compound & space group & case & theory & remark & result \\
\hline
Bi3InTe6 & R3m & - & r2SCAN+rVV10 & - & formation energy -0.29 eV per atom \\
NaSnP & P63mc & (0001) surface & r2SCAN+rVV10 & - & surface energy 0.54 J/m² \\
O$_{5}$RuTa & No. 9 & - & r2SCAN & - & magnetic moment 0.00 μB per atom \\
Ca2BN2H & I4/mmm & - & r2SCAN0 & - & magnetic moment 0.00 μB per atom \\
BaHfSe$_{3}$ & No. 62 & - & HSE06 & - & calculated least direct gap 1.12 eV; calculated band gap with spin-orbit coupling 1.03 eV \\
LiN$_{6}$Ta$_{3}$Ti$_{2}$ & No. 193 & - & r2SCAN & - & volume 9.8 Å³ per atom \\
Gd$_{4}$O$_{12}$Si$_{3}$ & No. 220 & - & HSE06 & - & volume 13.6 Å³ per atom \\
F$_{12}$LiMg$_{4}$Rh(101) & No. 109 & - & r2SCAN & may be polar & surface energy 0.92 J/m² \\
Nb$_{3}$O$_{20}$V$_{5}$ & No. 75 & - & DD-r2SCANH with spin-orbit coupling & - & calculated band gap 3.32 eV \\
Ba$_{2}$O$_{6}$PbTi & No. 166 & - & r2SCAN & - & bulk modulus 149 GPa \\
Ag2CuSbS4 & I-42m & (111) surface & r2SCAN & - & surface energy 0.34 J/m² \\
Cd$_{4}$MgSe$_{5}$ & No. 82 & - & HSEsol & - & volume 27.5 Å³ per atom \\
Co$_{4}$Fe$_{3}$Mn & No. 166 & - & r2SCAN & - & largest atomic moment 3.37 μB; magnetisation 2.37 T; size of the spin polarisation at Fermi level 64 %; lead of parallel spins over the best other order 19 meV per magnetic atom \\
BO$_{4}$V & No. 82 & - & r2SCAN+U & - & shear modulus 25 GPa; Young's modulus 53 GPa \\
Cu$_{4}$Fe$_{7}$Si$_{3}$ & No. 65 & - & r2SCAN & - & shear modulus 69 GPa; Young's modulus 185 GPa \\
GeN$_{2}$Y$_{3}$ & No. 194 & - & r2SCAN & - & elongation of the equilibrium shape 1.58; flatness of the equilibrium shape 1; share of the equilibrium shape on its main form of face 53 %; mean surface energy of the equilibrium shape 1.32 J/m²; formation energy of a 5 nm particle -1.335 eV per atom; sphericity of the equilibrium shape 0.91 \\